Computed values

Q: What does r2SCAN+rVV10 give for a C atom (bonded to O and Co, and to Ir of the surface) of intact adsorbed CoCp(CO)2 on bare Ir(111) surface (coverage 0.98 per nm²) (remark: partly dissociated, with a bond stretched by over 18%; at best metastable, as a reacted form is lower)?
A: The length of the C–O bond is 1.17 Å, the length of the C–Co bond is 2.03 Å, the distance from adsorbate C to the bonded surface Ir atom is 1.91 Å and the Δz above the uppermost heavy atom of the adsorbate-free surface is 2.1 Å.

Q: What does r2SCAN-D4//ωB97X-D3(BJ) give for electron-impact dissociative attachment of TeF₄ gas forming TeF₃ and F⁻ (remark: not checked against measurements)?
A: The thermodynamic energy threshold E_thr at 0 K is 1.09 eV.